First-principles data

amorphous InGaZnO4 of low density (4.75 g/cm³), 11 non-hydroxyl O atoms (those within 4 Å of the defect) at interstitial H (charge -1; as a hydroxyl; nearest metals Zn at 2.4 Å, Zn at 2.4 Å, Zn at 2.5 Å, Zn at 2.5 Å and Ga at 2.6 Å) by r2SCAN meta-GGA (remark: not checked against measurements; a learned potential made the glass; it may ionize in a larger cell; metals trap two of the electrons, and in HSE06 such forms are almost never as stable as charge +1; without the cell's charged background, about 0.2 eV higher per unit of positive charge) => average initial-state O 1s core-level binding energy shift relative to the same atoms in the defect-free structure -0.21 eV
amorphous InGaZnO_x (In/Ga/Zn molar ratio 3/1/2), 17 non-hydroxyl O atoms (those within 4 Å of the defect) at an O vacancy holding two H (charge +2; as one H on metal and a hydroxyl; the missing O was bonded to 4 In; nearest metals In at 2.0 Å, In at 2.2 Å, In at 2.3 Å, In at 2.5 Å and Ga at 3.5 Å) by r2SCAN meta-GGA (remark: not checked against measurements; a learned potential made the glass; includes a lasting rearrangement of the glass; without the cell's charged background, about 0.2 eV higher per unit of positive charge) => average initial-state O 1s core-level binding energy shift relative to the same atoms in the defect-free structure 0.14 eV